Computed values

hawleyite (cadmium sulfide)
functional: Stillinger-Weber (force field)
aggregate compressional wave velocity V$_{P}$: 4.913 km s⁻¹
isotropic aggregate V$_{S}$: 2.937 km s⁻¹
θ$_{D}$^el: 331.6 K
experiment: CdS (P63mc): Debye temperature 219 K; CdS (hexagonal, class 6mm, P63mc): transverse speed of sound 1800 m/s, or 1.8 km/s (piezoelectrically stiffened shear mode v4D); CdS (hexagonal, point group 6mm, P63mc): longitudinal speed of sound 4500 m/s (single crystal, extensional mode)

Na$_{6}$SbAsO$_{8}$ [No. 195]
functional: MACE-MPA-0 (machine-learned potential)
aggregate compressional wave velocity V$_{P}$: 4.503 km s⁻¹
isotropic aggregate V$_{S}$: 2.107 km s⁻¹
θ$_{D}$^el: 285.5 K

CsCl-type nickel monoaluminide
functional: EAM (force field)
aggregate compressional wave velocity V$_{P}$: 6.338 km s⁻¹
isotropic aggregate V$_{S}$: 3.285 km s⁻¹
θ$_{D}$^el: 487.0 K

titanium nitride (TiN) [No. 225], on the lattice of HfN
functional: MACE-MPA-0 (machine-learned potential)
aggregate compressional wave velocity V$_{P}$: 7.191 km s⁻¹
isotropic aggregate V$_{S}$: 4.331 km s⁻¹
θ$_{D}$^el: 629.0 K
experiment: unstrained TiN (B1, Fm-3m): Debye temperature 636 K (calorimetric, computed per mole of metal atoms, not per mole of all atoms, low-temperature specific heat); unstrained TiN (Fm-3m): longitudinal speed of sound 9.4 km/s (Brillouin scattering), transverse speed of sound 5.72 km/s (Brillouin scattering)